| compound | system | method | remark | result |
|---|---|---|---|---|
| a parallel bilayer of CdI2-type ZnCl2 with its upper layer shifted 5/6 of the cell's long diagonal from AbC CaB stacking | sites lettered from the bottom, anions in capitals, AbC AbC is at 1/3 | r²SCAN+rVV10 | not checked against measurements | energy relative to AbC AbC stacking 29.44 meV per unit cell; interlayer spacing between the facing atomic planes 3.427 Å |
| a bilayer of PtSSe (Se-Pt-S from the bottom) on PtSe2 in AbC BcA stacking | sites lettered from the bottom, anions in capitals, strained to a common lattice | optB86b-vdW | not checked against measurements; sensitive to the choice of valence shells | energy relative to AbC AbC stacking 32.14 meV per unit cell; interlayer spacing between the facing atomic planes 3.083 Å |
| vertically stacked bilayer of SnSSe over SnS2 (SnSSe ordered S-Sn-Se from below) at the midway point between AbC AbC and AbC BcA stacking | sites lettered from the bottom, anions in capitals, strained to a common lattice | HSE06-D3(BJ) on r²SCAN+rVV10 geometries | not checked against measurements; sensitive to the layer spacing, which this method didn't relax | energy relative to AbC AbC stacking 33.44 meV per unit cell |
| bilayer of BiTeBr (Br-Bi-Te from the bottom) on BiTeBr (Te-Bi-Br from the bottom) midway between AbC AbC and AbC BcA stacking | sites lettered from the bottom, anions in capitals | LDA | not checked against measurements | energy relative to AbC AbC stacking 20.45 meV per unit cell; interlayer spacing between the facing atomic planes 2.947 Å |